Computed values

r²SCAN+U gives PZT 20/80 in Cmm2 (remark: the crystal is unstable) a ΔE for O2 release of 4.97 eV per molecule.

DFT-HSE06 predicts that Ag2AlGaO4 in P-3m1 (remark: the crystal is unstable) has a ΔE for O2 release of 0.61 eV per molecule.

r²SCAN+U gives TiNbSbO6 in P-1 (remark: the crystal is unstable) a ΔE for O2 release of 5.16 eV per molecule.

DFT-r2SCAN gives Cu2Mn3O8 in C2/m (remark: the crystal is unstable) a ΔE for O2 release of 1.90 eV per molecule.

DFT-r2SCAN gives IrNaO4Y in Pnma (remark: the crystal is unstable) a ΔE for O2 release of 2.21 eV per molecule.

DFT-r2SCAN predicts that SrLa7Cu4Sn4O24 in Pm (remark: the crystal is unstable) has a ΔE for O2 release of -1.97 eV per molecule.

DFT-r2SCAN predicts that ordered Mg0.75Hg0.25O in Pmn2_1 (remark: the crystal is unstable) has a ΔE for O2 release of -0.43 eV per molecule.

DFT-r2SCAN gives NaHgAsO4 in Cmcm a ΔE for O2 release of 1.85 eV per molecule and a first-stage gravimetric O2 release capacity of 2.2 %.